{"compound": "CuAl2-type Ta2Ni", "space_group": "I4/mcm", "method": "r2SCAN meta-GGA", "incompressibility [GPa]": 232}
{"compound": "La2MgSiN4", "space_group": "P21/m", "method": "r2SCAN+rVV10", "incompressibility [GPa]": 142}
{"compound": "ScBC", "space_group": "#194", "method": "r2SCAN meta-GGA", "incompressibility [GPa]": 231}
{"compound": "MnTh3Si5", "space_group": "#43", "method": "r2SCAN meta-GGA", "incompressibility [GPa]": 110}
{"compound": "WLi6O6", "space_group": "#148", "method": "DFT (PBEsol)", "incompressibility [GPa]": 70}
{"compound": "PtY2Sb2", "space_group": "#160", "method": "r2SCAN meta-GGA", "incompressibility [GPa]": 82}
{"compound": "SnTiRh2", "space_group": "#139", "method": "DFT (PBEsol)", "incompressibility [GPa]": 207}
{"compound": "Y2Al25N27", "space_group": "Imm2", "method": "r2SCAN meta-GGA", "incompressibility [GPa]": 197}
{"compound": "Bi3Rh", "space_group": "#62", "method": "r2SCAN+rVV10", "incompressibility [GPa]": 49}
{"compound": "Cr4C3N", "space_group": "Fmm2", "method": "r2SCAN meta-GGA", "incompressibility [GPa]": 370}
{"compound": "Ni2GeTe", "space_group": "R3m", "method": "r2SCAN meta-GGA", "incompressibility [GPa]": 74}
{"compound": "IrRu3", "space_group": "#194", "method": "r2SCAN meta-GGA", "incompressibility [GPa]": 352}